Calculated properties

| Compound | Case | Functional | Remark | Core-level In 3d binding-energy shift (relative to its element's mean in the defect-free film) [eV] |
|---|---|---|---|---|
| low-density amorphous InGaZnO4 (5.53 g/cm³) | In atom (neighbours O at 2.08, 2.13 and 2.26 Å; H at 1.69 Å; nearest metal Ga at 3.37 Å; 1.69 Å from the defect) at an O vacancy holding one H (charge -1; as H on metal; the missing O was bonded to 2 In and 1 Zn; nearest metals Zn at 1.7 Å, In at 1.7 Å, In at 2.3 Å, Zn at 3.2 Å and In at 3.3 Å) | r2SCAN ΔSCF | not checked against measurements; a learned potential made the glass; metals trap two of the electrons, and in HSE06 such forms are almost never as stable as charge +1; without the cell's charged background, about 0.2 eV higher per unit of positive charge | -0.06 |